Relaxed structures from a DFT study of O on S's site at the perfect screw dislocation in ZnS (F-43m)

They can include metastable forms and reference structures, such as a clean host or a free molecule. Learned potentials proposed many of the starting structures, and made any amorphous part.

The defect in the dipole's cell (OS287Zn288), relaxed in r2SCAN:
576
Lattice="20.1315 -18.6379 1.9058 19.5898 18.6379 -1.9058 0 0 15.2456" pbc="T T T"
Zn 24.978 6.633 -0.652
Zn 13.936 9.702 -0.669
Zn 27.187 9.737 -0.747
S 24.98 8.966 -0.603
S 13.922 12.036 -0.593
S 22.779 5.847 -0.538
Zn 18.36 6.576 -0.531
S 18.362 8.909 -0.541
Zn 20.558 9.703 -0.513
S 20.547 12.034 -0.396
Zn 16.125 12.767 -0.439
Zn 22.741 12.831 -0.431
S 22.685 15.16 -0.202
S 16.01 15.083 -0.143
Zn 18.207 15.893 -0.1
S 1.867 -0.385 0.172
Zn 4.049 0.425 0.22
Zn 37.174 0.352 0.246
S 34.993 -0.461 0.333
Zn 11.92 -2.741 0.399
S 8.466 -0.348 0.411
S 4.029 2.751 0.445
S 29.726 -3.424 0.542
Zn 32.725 3.432 0.638
Zn 6.22 3.545 0.619
S 6.233 5.876 0.666
Zn 29.653 -5.738 0.772
Zn 30.544 0.27 0.766
S 32.712 5.771 0.786
S 30.534 2.621 0.853
Zn 8.441 6.637 0.883
Zn 10.66 9.783 0.943
Zn 28.298 6.603 1.021
Zn 9.795 -5.764 1.127
S 10.654 2.688 1.064
S 12.849 5.796 1.119
S 28.292 8.941 1.131
Zn 10.633 0.359 1.158
S 26.087 5.861 1.24
S 15.053 8.905 1.232
S 7.592 -6.562 1.308
Zn 12.863 3.457 1.267
Zn 26.085 3.532 1.289
Zn 15.051 6.571 1.279
Zn 23.868 9.733 1.32
S 9.807 -3.431 1.361
S 17.283 2.689 1.444
S 19.472 5.815 1.382
Zn 21.668 6.609 1.37
S 21.669 8.942 1.386
Zn 17.255 9.675 1.363
S 28.349 -0.347 1.496
S 23.894 2.748 1.462
Zn 19.478 3.483 1.49
S 17.244 12.002 1.462
S 23.86 12.067 1.452
Zn 19.433 12.796 1.523
Zn 5.282 -2.666 1.638
S 15.129 -0.453 1.569
Zn 31.946 -2.844 1.732
S 21.745 -0.383 1.74
Zn 17.315 0.357 1.657
Zn 23.926 0.424 1.688
Zn 21.559 15.931 1.733
S 19.373 15.122 1.752
S 19.67 -3.508 2.061
Zn 15.258 -2.76 2.074
Zn 21.857 -2.702 2.082
S 5.162 -0.359 2.107
S 38.275 -0.427 2.131
Zn 0.743 0.381 2.099
S 26.294 -3.45 2.221
Zn 28.455 -2.618 2.23
Zn 19.748 -15.157 2.32
S 17.52 -6.636 2.347
Zn 19.71 -5.835 2.288
S 13.085 -3.555 2.311
Zn 33.853 0.299 2.294
Zn 7.333 0.452 2.318
S 17.556 -15.957 2.367
S 19.744 -12.825 2.428
Zn 21.939 -12.027 2.44
S 21.944 -9.694 2.424
Zn 17.524 -8.968 2.447
S 24.139 -6.568 2.358
Zn 15.325 -12.091 2.533
Zn 24.142 -8.901 2.49
Zn 26.341 -5.787 2.467
S 31.706 -0.615 2.549
S 33.829 2.635 2.513
S 7.333 2.771 2.535
S 15.328 -9.757 2.579
Zn 13.107 -5.872 2.553
S 28.586 -9.66 2.679
S 30.812 -6.505 2.72
Zn 31.607 6.574 2.717
Zn 29.409 3.459 2.786
S 9.543 5.829 2.818
Zn 10.905 -8.922 2.863
Zn 9.537 3.491 2.923
S 29.406 5.799 2.895
S 11.739 8.943 2.877
S 10.904 -6.586 2.986
Zn 11.746 6.603 2.994
Zn 13.931 9.728 3.095
Zn 27.186 9.738 3.063
S 13.925 12.073 3.127
Zn 6.472 -5.789 3.246
Zn 32.972 -5.591 3.165
S 11.805 -0.516 3.215
S 13.968 2.66 3.205
S 27.201 2.76 3.182
S 16.159 5.793 3.2
Zn 24.977 6.633 3.16
S 24.98 8.966 3.209
Zn 16.165 3.456 3.327
S 22.779 5.848 3.274
Zn 18.36 6.577 3.281
S 18.361 8.909 3.272
Zn 20.558 9.703 3.3
O 32.962 -3.574 3.397
Zn 8.586 -2.62 3.423
Zn 13.982 0.317 3.425
Zn 27.208 0.443 3.399
S 20.592 2.719 3.409
Zn 22.783 3.517 3.364
S 20.547 12.034 3.416
Zn 16.137 12.783 3.372
Zn 22.741 12.831 3.38
S 6.416 -3.45 3.494
Zn 34.851 -2.869 3.636
S 18.442 -0.414 3.594
S 25.037 -0.361 3.611
Zn 20.628 0.391 3.623
S 16.043 15.1 3.576
S 22.685 15.16 3.607
Zn 18.235 15.896 3.662
Zn 18.554 -2.732 3.944
S 16.373 -3.541 3.999
S 22.986 -3.473 4.017
S 1.867 -0.389 3.978
Zn 4.049 0.422 4.029
Zn 25.177 -2.666 4.088
Zn 37.119 0.301 4.066
S 20.853 -15.928 4.214
S 20.826 -6.601 4.206
Zn 16.41 -5.865 4.249
Zn 23.021 -5.803 4.243
Zn 11.92 -2.741 4.21
S 34.925 -0.533 4.161
S 8.466 -0.348 4.221
Zn 16.436 -15.202 4.297
Zn 23.044 -15.124 4.26
S 23.049 -12.792 4.348
Zn 18.63 -12.068 4.341
S 18.635 -9.734 4.35
Zn 20.83 -8.934 4.322
S 29.764 -3.438 4.309
S 4.025 2.747 4.255
S 16.433 -12.867 4.422
S 25.258 -9.667 4.412
S 14.219 -6.652 4.447
S 27.467 -6.553 4.406
Zn 6.215 3.536 4.429
Zn 25.247 -12 4.462
Zn 14.218 -8.98 4.497
Zn 32.728 3.439 4.453
S 6.223 5.865 4.477
Zn 27.463 -8.893 4.557
Zn 29.667 -5.772 4.588
Zn 30.496 0.347 4.63
S 32.713 5.778 4.596
S 12.011 -9.727 4.738
S 30.521 2.67 4.655
Zn 8.431 6.613 4.696
Zn 28.297 6.605 4.829
Zn 10.631 9.721 4.761
Zn 9.795 -5.764 4.938
S 10.654 2.688 4.874
S 12.848 5.798 4.927
S 28.292 8.942 4.941
Zn 10.633 0.359 4.968
S 15.039 8.924 5.019
S 7.592 -6.561 5.119
Zn 31.939 -2.898 5.071
Zn 12.863 3.458 5.077
Zn 26.086 3.532 5.1
S 26.087 5.861 5.051
Zn 15.046 6.585 5.079
Zn 23.867 9.733 5.132
S 9.806 -3.431 5.173
S 19.471 5.816 5.194
Zn 21.668 6.61 5.183
S 21.669 8.943 5.199
Zn 17.246 9.678 5.17
S 28.332 -0.37 5.306
S 17.283 2.689 5.254
S 23.894 2.748 5.273
Zn 19.478 3.484 5.302
S 17.24 12.008 5.271
S 23.859 12.067 5.265
Zn 19.432 12.803 5.332
Zn 5.282 -2.668 5.449
S 15.129 -0.453 5.38
Zn 17.315 0.358 5.468
Zn 23.927 0.424 5.499
S 19.366 15.13 5.549
Zn 21.556 15.932 5.54
S 21.745 -0.383 5.55
S 19.671 -3.507 5.871
Zn 15.258 -2.759 5.885
Zn 21.858 -2.703 5.89
S 5.161 -0.361 5.916
S 38.281 -0.427 5.935
Zn 0.747 0.383 5.904
S 26.347 -3.445 6.024
Zn 19.728 -15.176 6.131
Zn 19.712 -5.835 6.098
S 13.085 -3.555 6.122
Zn 28.549 -2.634 6.092
Zn 33.81 0.308 6.116
Zn 7.332 0.447 6.129
S 17.535 -15.993 6.179
S 19.737 -12.839 6.238
S 21.943 -9.698 6.234
S 17.521 -6.635 6.158
S 24.144 -6.567 6.168
Zn 15.326 -12.087 6.343
Zn 21.932 -12.034 6.25
Zn 17.525 -8.967 6.257
Zn 24.142 -8.902 6.301
Zn 26.346 -5.781 6.282
S 31.67 -0.562 6.335
S 33.829 2.65 6.326
S 7.331 2.766 6.346
S 15.328 -9.754 6.389
Zn 13.107 -5.871 6.364
S 28.561 -9.689 6.492
S 30.769 -6.584 6.544
Zn 31.609 6.579 6.529
Zn 29.404 3.479 6.607
S 9.538 5.818 6.631
Zn 10.904 -8.921 6.674
Zn 9.535 3.482 6.736
S 29.404 5.814 6.708
S 11.737 8.919 6.695
S 10.904 -6.585 6.797
Zn 11.743 6.584 6.81
Zn 13.941 9.67 6.93
Zn 27.186 9.738 6.875
Zn 32.975 -5.865 6.968
S 11.805 -0.517 7.026
S 13.967 2.66 7.015
S 27.201 2.757 6.992
S 16.155 5.798 7.004
Zn 24.978 6.633 6.971
S 24.98 8.967 7.021
S 13.94 12 6.982
Zn 6.472 -5.789 7.058
S 32.952 -3.546 7.118
Zn 16.163 3.46 7.135
S 22.779 5.848 7.086
Zn 18.356 6.58 7.091
S 18.355 8.913 7.079
Zn 20.553 9.706 7.11
Zn 8.586 -2.622 7.235
Zn 13.981 0.317 7.236
Zn 27.21 0.436 7.214
S 20.592 2.719 7.221
Zn 22.784 3.516 7.176
S 20.543 12.038 7.227
Zn 16.133 12.776 7.181
Zn 22.738 12.832 7.192
S 6.415 -3.451 7.306
Zn 35.124 -2.762 7.434
S 18.442 -0.412 7.405
S 25.037 -0.365 7.421
Zn 20.629 0.391 7.433
S 16.088 15.098 7.427
S 22.683 15.162 7.417
Zn 18.27 15.903 7.489
S 16.374 -3.539 7.81
S 22.991 -3.475 7.82
Zn 18.555 -2.731 7.754
S 1.869 -0.387 7.786
Zn 4.05 0.422 7.838
Zn 25.186 -2.672 7.876
Zn 37.167 0.352 7.874
S 20.853 -15.927 8.023
S 20.827 -6.601 8.016
Zn 11.919 -2.741 8.022
S 34.986 -0.46 7.958
S 8.466 -0.35 8.033
Zn 16.435 -15.198 8.105
Zn 23.043 -15.125 8.069
Zn 20.832 -8.934 8.132
Zn 16.411 -5.864 8.059
Zn 23.022 -5.804 8.051
S 4.025 2.747 8.065
S 16.435 -12.862 8.231
S 23.045 -12.793 8.159
Zn 18.631 -12.066 8.15
S 18.636 -9.732 8.159
S 25.25 -9.671 8.224
S 27.458 -6.561 8.22
S 29.686 -3.438 8.166
Zn 6.215 3.535 8.24
Zn 25.243 -12.004 8.274
Zn 14.22 -8.978 8.308
S 14.22 -6.65 8.258
Zn 30.527 0.348 8.343
Zn 32.724 3.448 8.262
S 6.221 5.864 8.287
Zn 27.455 -8.898 8.371
Zn 29.66 -5.771 8.405
S 32.714 5.785 8.408
S 12.012 -9.722 8.549
S 30.519 2.68 8.467
Zn 8.429 6.611 8.507
Zn 28.297 6.608 8.645
Zn 10.631 9.718 8.572
Zn 9.794 -5.764 8.75
S 10.653 2.683 8.687
S 12.848 5.788 8.743
Zn 10.633 0.355 8.781
S 28.292 8.945 8.754
S 7.591 -6.561 8.932
Zn 12.862 3.45 8.89
Zn 26.088 3.53 8.91
S 26.088 5.86 8.862
Zn 15.051 6.563 8.899
S 15.049 8.897 8.852
Zn 23.865 9.734 8.943
S 9.806 -3.431 8.985
S 19.469 5.818 9.004
Zn 21.666 6.611 8.993
S 21.666 8.945 9.01
Zn 17.248 9.676 8.985
Zn 31.791 -2.727 9.082
S 28.349 -0.349 9.119
S 17.281 2.693 9.065
S 23.895 2.746 9.083
Zn 19.477 3.485 9.113
S 17.239 12.006 9.086
S 23.856 12.069 9.077
Zn 19.431 12.803 9.147
S 15.129 -0.452 9.192
Zn 5.281 -2.668 9.26
Zn 17.315 0.36 9.278
Zn 23.928 0.42 9.31
S 21.746 -0.385 9.361
S 19.38 15.13 9.377
Zn 21.567 15.934 9.358
S 19.674 -3.507 9.68
Zn 15.258 -2.758 9.696
Zn 21.862 -2.704 9.695
S 5.162 -0.36 9.727
S 38.299 -0.418 9.746
Zn 0.761 0.39 9.717
S 26.297 -3.45 9.844
Zn 19.746 -15.157 9.943
Zn 19.713 -5.835 9.908
S 13.085 -3.554 9.933
Zn 28.465 -2.617 9.914
Zn 33.844 0.312 9.912
Zn 7.333 0.448 9.941
S 17.554 -15.956 9.991
S 19.743 -12.825 10.05
S 21.942 -9.695 10.046
S 17.522 -6.634 9.968
S 24.137 -6.569 9.98
Zn 21.937 -12.028 10.063
Zn 17.527 -8.965 10.068
Zn 24.139 -8.903 10.113
Zn 26.339 -5.787 10.094
S 31.672 -0.52 10.122
S 33.833 2.654 10.133
Zn 15.328 -12.084 10.153
S 15.33 -9.751 10.2
Zn 13.108 -5.87 10.175
S 7.331 2.766 10.157
S 28.559 -9.691 10.303
Zn 31.609 6.581 10.341
S 30.764 -6.586 10.355
Zn 29.405 3.476 10.418
S 9.539 5.818 10.442
Zn 10.905 -8.92 10.486
Zn 9.535 3.482 10.548
S 29.405 5.813 10.522
S 11.737 8.919 10.507
S 10.904 -6.584 10.609
Zn 11.743 6.584 10.621
Zn 13.942 9.668 10.748
Zn 27.188 9.736 10.689
Zn 32.961 -5.861 10.787
S 11.804 -0.517 10.839
S 13.967 2.659 10.83
S 27.2 2.763 10.806
S 16.156 5.794 10.826
Zn 24.979 6.632 10.782
S 24.98 8.966 10.831
S 13.94 11.997 10.801
Zn 6.47 -5.789 10.87
S 22.78 5.847 10.895
Zn 18.357 6.578 10.904
S 18.356 8.912 10.895
Zn 20.553 9.706 10.923
S 32.934 -3.546 11.023
Zn 8.582 -2.622 11.049
Zn 13.981 0.316 11.049
Zn 27.212 0.443 11.021
S 20.593 2.719 11.031
Zn 16.164 3.457 10.951
Zn 22.785 3.515 10.985
S 20.541 12.039 11.043
Zn 16.132 12.774 10.997
Zn 22.736 12.833 11.006
S 6.411 -3.451 11.12
S 18.443 -0.413 11.215
S 25.037 -0.36 11.234
Zn 20.63 0.39 11.244
S 16.086 15.098 11.247
S 22.677 15.163 11.241
Zn 35.108 -2.759 11.26
Zn 18.268 15.904 11.307
S 16.374 -3.539 11.62
S 22.978 -3.475 11.636
Zn 18.555 -2.732 11.562
S 1.876 -0.384 11.6
Zn 25.165 -2.666 11.701
Zn 4.056 0.425 11.652
Zn 37.177 0.355 11.681
S 20.861 -15.921 11.836
S 20.824 -6.601 11.828
Zn 11.919 -2.741 11.833
S 34.993 -0.455 11.768
S 8.464 -0.349 11.846
Zn 16.438 -15.19 11.917
Zn 23.05 -15.121 11.881
Zn 20.831 -8.933 11.945
Zn 16.411 -5.864 11.87
Zn 23.018 -5.804 11.864
S 4.029 2.75 11.878
S 16.436 -12.855 12.043
S 23.048 -12.79 11.971
Zn 18.632 -12.062 11.963
S 18.636 -9.729 11.972
S 25.25 -9.67 12.036
S 27.455 -6.56 12.032
S 29.678 -3.435 11.983
Zn 25.245 -12.002 12.086
Zn 14.22 -8.977 12.119
S 14.221 -6.649 12.069
Zn 32.728 3.444 12.071
Zn 6.219 3.538 12.052
S 6.224 5.866 12.1
Zn 27.455 -8.896 12.181
Zn 29.658 -5.764 12.216
Zn 30.501 0.345 12.183
S 32.714 5.782 12.219
S 30.522 2.673 12.279
Zn 8.432 6.615 12.318
S 12.013 -9.721 12.361
Zn 10.63 9.726 12.38
S 10.653 2.686 12.5
Zn 28.3 6.601 12.462
Zn 9.795 -5.765 12.561
Zn 10.632 0.358 12.593
S 12.848 5.794 12.557
S 28.293 8.94 12.567
S 7.592 -6.562 12.743
Zn 12.862 3.455 12.703
Zn 26.089 3.533 12.724
S 26.088 5.862 12.675
Zn 15.049 6.574 12.717
S 15.043 8.91 12.679
S 9.806 -3.431 12.796
S 19.471 5.815 12.815
Zn 21.668 6.609 12.803
S 21.669 8.942 12.819
Zn 17.247 9.675 12.8
Zn 23.868 9.733 12.753
S 28.339 -0.363 12.931
S 17.283 2.688 12.877
S 23.896 2.748 12.896
Zn 19.478 3.483 12.924
S 17.237 12.005 12.901
S 23.859 12.067 12.886
Zn 31.779 -2.754 12.983
S 15.129 -0.453 13.004
Zn 19.427 12.805 12.963
Zn 5.276 -2.667 13.077
Zn 17.316 0.357 13.09
Zn 23.929 0.424 13.123
S 21.746 -0.383 13.173
S 19.35 15.13 13.211
Zn 21.543 15.932 13.179
S 19.668 -3.507 13.493
Zn 15.258 -2.76 13.508
Zn 21.853 -2.702 13.511
S 5.16 -0.359 13.543
Zn 0.763 0.391 13.529
S 38.3 -0.416 13.557
Zn 19.711 -5.835 13.721
S 13.085 -3.555 13.745
S 26.294 -3.449 13.659
Zn 33.852 0.311 13.721
S 17.557 -15.954 13.801
Zn 19.749 -15.155 13.754
S 17.52 -6.634 13.781
S 24.135 -6.569 13.792
Zn 28.474 -2.639 13.751
Zn 7.332 0.451 13.755
S 19.744 -12.823 13.862
Zn 21.94 -12.026 13.875
S 21.943 -9.694 13.858
Zn 17.526 -8.965 13.88
Zn 24.141 -8.902 13.926
Zn 26.336 -5.784 13.904
S 31.68 -0.531 13.936
S 33.834 2.65 13.944
Zn 15.327 -12.083 13.966
S 15.329 -9.751 14.012
Zn 13.108 -5.871 13.987
S 7.332 2.77 13.97
S 28.561 -9.688 14.113
S 30.766 -6.581 14.166
Zn 29.417 3.454 14.243
Zn 31.609 6.574 14.154
Zn 10.905 -8.922 14.298
S 9.541 5.826 14.255
S 29.409 5.796 14.337
S 11.739 8.936 14.318
S 10.904 -6.585 14.421
Zn 9.536 3.489 14.36
Zn 11.744 6.598 14.434
Zn 32.971 -5.878 14.612
S 13.968 2.659 14.641
S 27.203 2.763 14.619
S 16.159 5.792 14.636
Zn 6.472 -5.789 14.681
S 11.805 -0.516 14.65
Zn 27.214 0.445 14.83
S 20.592 2.718 14.843
Zn 16.165 3.455 14.761
Zn 22.784 3.516 14.797
S 32.942 -3.567 14.927
S 6.415 -3.451 14.929
Zn 8.585 -2.621 14.858
Zn 13.982 0.316 14.86
S 18.442 -0.414 15.028
S 25.039 -0.359 15.048
Zn 35.115 -2.771 15.079
Zn 20.629 0.39 15.056
S 16.373 -3.541 15.433
S 22.973 -3.475 15.449
Zn 18.554 -2.733 15.378
Zn 25.158 -2.666 15.511
S 20.862 -15.919 15.647
S 20.824 -6.601 15.64
Zn 16.44 -15.191 15.728
Zn 23.052 -15.119 15.694
Zn 16.41 -5.865 15.683
Zn 23.018 -5.805 15.676
S 23.052 -12.788 15.783
Zn 18.632 -12.063 15.775
S 18.635 -9.73 15.784
S 25.256 -9.666 15.848
Zn 20.83 -8.933 15.757
S 27.459 -6.556 15.84
S 16.436 -12.857 15.855
Zn 25.249 -11.998 15.898
Zn 14.219 -8.98 15.932
S 14.22 -6.652 15.882
Zn 27.462 -8.891 15.993
S 12.012 -9.727 16.173
